Calculated properties

## In₃Ga₉Al₂ (Immm, orthorhombic)
r²SCAN results
450 nm reflectance: 88 %
550 nm reflectance: 88 %
633 nm reflectance: 87 %
650 nm reflectance: 87 %

## Rb2Cu(SO4)2·6H2O (P21/c)
r2SCAN+U results
depth of the opposite-spin VBM below the overall VBM: 0.24 eV
energy of the other spin channel's band edge above the conduction band minimum: 2.70 eV

## Fe₅Co (P-3m1, trigonal)
r²SCAN results
saturation magnetic polarisation Js: 2.53 T
degree of spin polarisation at the Fermi energy: -61 %

## Ta₃SnB₂ (P6₃/mmc, hexagonal), 119Sn Mössbauer effect
r²SCAN results
Sn isomer shift δ (vs. CaSnO₃ or SnO₂): 1.86 mm/s
ΔEQ(Sn): 1.99 mm/s
main component Vzz of the EFG tensor at Sn: -24.0 ×10²¹ V/m²
EFG asymmetry parameter η at the Sn site: 0.00

## LaMgRu (P-62m, hexagonal)
r²SCAN results
interband ε2 at 3 eV: 13
interband ε2 at 5 eV: 6.8

## C₃₀H₂₀Cd₃N₁₄S₁₂ (P-1, triclinic)
r2SCAN + SOC results
magnitude of the valence-band spin splitting: 0.00 meV
spin-splitting coefficient αVB: 0.00 eV Å
conduction-electron spin splitting: 0.00 meV
k-linear conduction-band spin-splitting coefficient: 0.00 eV Å

## TiIrZn (Cmcm, orthorhombic)
r²SCAN results
mean atomic volume: 15.1 A^3/atom

## TaW3 (Cmmm)
r²SCAN results
number of electrons in occupied 5d states per Ta atom: 4.0
centroid of the occupied Ta 5d PDOS (EF = 0): -2.18 eV
number of electrons in occupied 5d states per W atom: 4.9
centroid of the occupied W 5d PDOS (EF = 0): -2.78 eV

## Ag₇FeF₁₂ (R-3, rhombohedral)
r2SCAN+U results
formation enthalpy: -1.51 eV per atom

## Rb₃Tl₃CaCl₈ (R-3m, rhombohedral)
r2SCAN+rVV10 results
main component Vzz of the EFG tensor at Ca: 0.067 ×10²¹ V/m²
EFG asymmetry parameter η at the Ca site: 0.00
absolute value of eQV_zz/h at the calcium nucleus: 0.066 MHz
highest Ca NQR frequency: 0.014 MHz

## RbNaHfCl₆ (P-31c, trigonal)
r2SCAN+rVV10 results
main component Vzz of the EFG tensor at Cl: 6.60 ×10²¹ V/m²
EFG asymmetry parameter η at the Cl site: 0.14
absolute value of eQV_zz/h at the chlorine nucleus: 13.0 MHz
highest Cl NQR frequency: 6.53 MHz

## YScPt (P-62m, hexagonal)
r²SCAN results
mean net atomic charge of Y from Bader analysis: 1.61 e
mean net atomic charge of Sc from Bader analysis: 1.43 e
mean net atomic charge of Pt from Bader analysis: -3.04 e

## SrAgAlSn₂ (I-4m2, tetragonal)
r²SCAN results
main component Vzz of the EFG tensor at Al: -1.37 ×10²¹ V/m²
EFG asymmetry parameter η at the Al site: 0.00
absolute value of eQV_zz/h at the aluminum nucleus: 4.85 MHz
highest Al NQR frequency: 1.45 MHz
main component Vzz of the EFG tensor at Sn: 10.9 ×10²¹ V/m²
EFG asymmetry parameter η at the Sn site: 0.89

## LaGeBi (Cmcm, orthorhombic)
r2SCAN+rVV10 results
volume-normalised absorption cross-section of a small spherical particle in water over 400–700 nm: 16 μm²/μm³
volume-normalised absorption cross-section of a small spherical particle in water over 700–1350 nm: 5.1 μm²/μm³

## SrTh(CN₂)₃ (R3, rhombohedral)
r2SCAN + SOC results
electronic band gap at the r2SCAN+SOC level: 3.83 eV

## Sc2ZrAgO (P4/mmm)
r²SCAN results
elastic stiffness constant C11: 218 GPa
elastic stiffness constant C12: 73.5 GPa
elastic stiffness constant C13: 66.1 GPa
elastic stiffness constant C33: 267 GPa
elastic stiffness constant C44: 72.2 GPa
elastic stiffness constant C66: 85.5 GPa

## Sr₂MnS₂F₂ (P-4m2, tetragonal)
r²SCAN results
Néel temperature TN: 190 K
mean-field ordering temperature: 464 K
ΘCW: -466 K
magnon bandwidth: 50 meV
highest magnon speed: 21 km s⁻¹
lowest magnon propagation speed: 0.77 km s⁻¹

## LaScCu₂Ge₂ (P-3m1, trigonal)
r²SCAN results
number of electrons in occupied 5d states per La atom: 2.1
centroid of the occupied La 5d PDOS (EF = 0): -2.38 eV
number of electrons in occupied 4f states per La atom: 0.2
centroid of the occupied La 4f PDOS (EF = 0): -1.73 eV
number of electrons in occupied 3d states per Sc atom: 1.9
centroid of the occupied Sc 3d PDOS (EF = 0): -2.49 eV

## Mg₁₇PdGa₁₁ (Cm, monoclinic)
r²SCAN results
main component Vzz of the EFG tensor at Pd: -2.32 ×10²¹ V/m²
EFG asymmetry parameter η at the Pd site: 0.82
absolute value of eQV_zz/h at the palladium nucleus: 37.0 MHz
highest Pd NQR frequency: 10.1 MHz

## Hf5SnGe2 (I4/mcm)
r²SCAN results
interband ε2 at 3 eV: 13
interband ε2 at 5 eV: 11

## CrCoGe (Pnma, orthorhombic)
r²SCAN results
number of electrons in occupied 4p states per Ge atom: 3.2
DOS-weighted average of E − E_VBM over occupied Ge 4p states: -4.05 eV

## Pd₁₂AuSn₃ (P4/mmm, tetragonal)
r²SCAN results
formation enthalpy: -0.38 eV per atom

## KHgRuBr₆ (P312, trigonal)
HSE results
maximum magnitude of the atomic-sphere moment μ(Ru): 0.80 μB

## TaNbWRu (F-43m)
r²SCAN results
Ta 5d PDOS at EF (states/eV/Ta atom): 0.19
Nb 4d PDOS at EF (states/eV/Nb atom): 0.27
W 5d PDOS at EF (states/eV/W atom): 0.27
Ru 4d PDOS at EF (states/eV/Ru atom): 0.25

## Zr₂TcTl (P4/mmm, tetragonal)
r²SCAN results
nearest-neighbour Zr–Tc distance: 2.83 Å
nearest-neighbour Zr–Tl distance: 3.15 Å

## V₅FeRu₆ (Cmmm, orthorhombic)
r²SCAN results
main component Vzz of the EFG tensor at Fe: 0.39 ×10²¹ V/m²
EFG asymmetry parameter η at the Fe site: 0.92

## InGeTaS₅ (P-1, triclinic)
r²SCAN results
number of electrons in occupied 5s states per In atom: 1.8
DOS-weighted average of E − E_VBM over occupied In 5s states: -2.56 eV
number of electrons in occupied 5p states per In atom: 1.0
number of electrons in occupied 4s states per Ge atom: 1.2
DOS-weighted average of E − E_VBM over occupied Ge 4s states: -10.17 eV
number of electrons in occupied 4p states per Ge atom: 2.2

## La2Pt6ZnB (R-3m)
r²SCAN results
DOS at EF with SOC: 0.30 per eV per atom
cohesion energy calculated with SO coupling: 5.55 eV per atom

## Mn₄GeS₈ (R-3m, rhombohedral)
r²SCAN results
number of electrons in occupied 3d states per Mn atom: 5.3
centroid of the occupied Mn 3d PDOS (EF = 0): -3.85 eV
number of electrons in occupied 4s states per Ge atom: 1.7
centroid of the occupied Ge 4s PDOS (EF = 0): -7.70 eV
number of electrons in occupied 4p states per Ge atom: 1.9
number of electrons in occupied 3p states per S atom: 4.6

## SnBF₄ (P2₁/c, monoclinic)
r²SCAN results
mean net atomic charge of Sn from Bader analysis: 0.92 e
mean net atomic charge of B from Bader analysis: 2.52 e
mean net atomic charge of F from Bader analysis: -0.86 e

## Ca₂SeS (R-3m, rhombohedral)
r²SCAN results
mh (∥ ab): 0.69 m0
c-axis hole effective mass: 1.0 m0

## BeIn₂Br₄ (P2₁/m, monoclinic)
r2SCAN+rVV10 results
electron DOS mass mde: 0.74 m0
300 K effective density of conduction-band states NC: 1.6e+19 cm^-3
energy separation between the two lowest conduction bands: 0.14 eV
hole mass: 1.3 m0
valence band DOS mass: 2.8 m0
effective density of states in the valence band at 300 K: 1.2e+20 cm^-3